Calculated properties

Within r²SCAN, trigonal Pb$_{3}$SSe$_{2}$ (space group #164) (+0.75% biaxial strain parallel to (0001)) is found to have a ΔE vs. the undeformed cell of 0.736 meV per atom and an average in-plane normal stress (+ tensile, − compressive) of 0.571 GPa.
Within HSE06, cubic Ti$_{7}$Co (space group #229) is found to have a theoretical band gap E$_{g}$ of 0.0 eV.
tetragonal Sc$_{3}$Zn$_{2}$In (space group #123) was studied in BEEF-vdW, where its atomic volume equals 20 Å3/atom.
Rb2CsRuF6 (space group Fm-3m) was studied in SevenNet-l3i5 (machine-learned potential), where its C11 equals 76.01 GPa, its C12 equals 10.91 GPa and its C44 equals -7.71 GPa.
Within PBEsol, Li2BeSn (space group F-43m) is found to have a formation energy from the elements of -0.2 eV per atom.
C10H12N2S4 (space group P-1) was studied in rVV10, where its formation energy from the elements equals -0.1 eV per atom.
Within r²SCAN, orthorhombic CdSr$_{2}$RhO$_{5}$ (space group #71) is found to have a unit-cell parameter a of 3.711 angstrom, a unit cell dimension b of 5.924 angstrom, a c-axis length of 11.63 angstrom, a mass density of 6.112 g/cm3, an average nearest-neighbor distance of 2.163 angstrom and a smallest first-neighbour distance of cadmium of 2.772 angstrom.
TiAg (space group Pm-3m) was studied in PET-OMat-S (machine-learned potential), where its bulk elastic modulus equals 105 GPa.
Within r²SCAN, GaWBa2O6 (space group Fm-3m, cubic) is found to have a mass density of 8.004 g/cm3, an average nearest-neighbor distance of 2.164 angstrom, a unit-cell parameter a of 8.031 angstrom and a mean distance between the gallium site and the 6 closest atoms of 2.024 angstrom.
Within OFR2, orthorhombic ZrRhGa (space group #62) is found to have an atomic volume of 17 Å3/atom.
Within HISS, USiS (space group P4/nmm) (+2.4% biaxial strain in the (001) plane, other dimensions held) is found to have a theoretical band gap E$_{g}$ of 0.0 eV.
Ca2CdPSb (space group Cmc21) (+0.5% uniaxial strain along [100]) was studied in r²SCAN, where its unit-cell parameter a equals 4.391 angstrom, its unit cell dimension b equals 16.28 angstrom, its c-axis length equals 7.589 angstrom, its mass density equals 4.226 g/cm3, its average nearest-neighbor distance equals 2.794 angstrom and its smallest first-neighbour distance of calcium equals 2.855 angstrom.
Cs2GeBr4 (space group I4/mmm) was studied in PET-MAD-S 1.6 (machine-learned potential), where its bulk elastic modulus equals 16 GPa.
Within PBEsol, tetragonal NiCoSi (space group #129) (in the unit cell of RuCoSi) is found to have a N(E) within ~0.2 eV of E$_{F}$ of 1.116 states/eV per atom, a near-E$_{F}$ spin polarization of -35.33 %, a G$_{Hill}$ of 23.86 GPa, a Young's modulus E in the Hill approximation of 68.05 GPa, a C11 of 198.8 GPa and a C12 of 110.2 GPa.
Within r²SCAN, hexagonal WSi$_{2}$ (+1.6% strain applied along the [1$\bar{1}$00] axis) is found to have an average transverse strain of -0.310 %.
monoclinic Ta$_{4}$NbSe$_{10}$ (space group #8) was studied in rVV10, where its theoretical band gap E$_{g}$ equals 0.0 eV.